Cd<sub>2</sub>SSe (P-4m2, tetragonal), -1.5% (001) biaxial strain by DFT (PBEsol) → perpendicular strain ε<sub>⊥</sub> along the (001) normal 2.161 %
scheelite CaWO<sub>4</sub>, -3% (001) biaxial strain by DFT (PBE) → perpendicular strain ε<sub>⊥</sub> along the (001) normal 2.552 %
t-barium tetrafluorostannate, -0.8% biaxial strain parallel to (001) by PBE+D3(BJ) → perpendicular strain ε<sub>⊥</sub> along the (001) normal 1.025 %
Ag<sub>3</sub>CuNi<sub>2</sub>Sn<sub>2</sub> (P-4m2, tetragonal), -0.8% (001) biaxial strain by DFT (PBEsol) → perpendicular strain ε<sub>⊥</sub> along the (001) normal 1.192 %